First-principles data

triclinic KMn2F7 (space group P-1, triclinic)
functional: GGA-PBE
magnetization M: 0.80 μ_B/atom